DFT results

La$_3$Pt$_2$ (R-3m) by r2SCAN+rVV10 → nearest neighbours (La–Pt) 2.89 Å